1. wurtzite ZnO with Si on 4.17% of the cation sites and compensating vacancies on 4.17% of the cation sites, stress-free, one quasi-random Zn44Si2O48 cell: r2SCAN (remark: the same calculation in r2SCAN+rVV10 missed its lab check) ε∞,⊥ 4.10, high-frequency relative permittivity ε∞ along c 4.17
2. step in which adsorbed ScCl₃ and adsorbed H react to give adsorbed ScCl₂ and adsorbed HCl on Al/Sc-terminated Al₃Sc(111): harmonic transition-state theory on r²SCAN+rVV10//rev-vdW-DF2 (remark: the same calculation in rev-vdW-DF2 missed its lab check on barriers; no saddle, and the path may rise further) log10 of the forward reaction rate per site in s⁻¹ at unit coverages and 200 °C -13.1, log10 of the forward reaction rate per site in s⁻¹ at unit coverages and 300 °C -8.2, log10 of the forward reaction rate per site in s⁻¹ at unit coverages and 400 °C -4.8, log10 of the reverse rate constant in s⁻¹ at 300 °C, per site at unit coverages 12.6